DFT results

Crystal & Space group & Method & Spin splitting of the valence band [meV] & Linear spin-splitting coefficient for holes [eV Å] & Spin-orbit-induced spin splitting in the conduction band [meV] & Spin-splitting coefficient αCB [eV Å] \\
\hline
Sb2O3 (antimony sesquioxide) & C2/m & r2SCAN + spin-orbit coupling & 0.00 & 0.00 & 0.00 & 0.00 \\